DFT results

Task: estimate the PBEsol+DMFT result for orthorhombic CrAu$_{5}$ (space group Cmmm).
Answer: largest lasting moment of a d shell in the paramagnet 4.474 μB and largest instantaneous moment of a d shell 4.537 μB